Compound & Case & Theory & Remark & Segregation energy from the film's middle (negative if favorable) [eV per Ge] \\
\hline
free-standing (001) slab of monoclinic (P21/c) ZrO₂ with 6 cation layers & 2×1 cell, bare, 1 Ge_Zr per 54 Å² cell, dopants in the outermost cation layer & one-shot HSE06 on r2SCAN+rVV10 orbitals and geometries & the same calculation in r2SCAN+rVV10 missed its lab check; the doped film is only metastable with the dopants in the middle & -1.322 \\